Computed values

PbMg5TeSSe4 [Cm]
functional: r2SCAN
hole effective mass (harmonic mean over directions): 0.901 m_0

scandium orthoaluminate [Imma]
functional: PBEsol
hole effective mass (harmonic mean over directions): 1.256 m_0

CsTlSnCl6 [F-43m]
functional: PBEsol
remark: doubtful
hole effective mass (harmonic mean over directions): 1.510 m_0

boron nitride [P-6m2], two-dimensional crystal, thickness of 2 layers
functional: r2SCAN+rVV10
hole effective mass (harmonic mean over directions): 1.466 m_0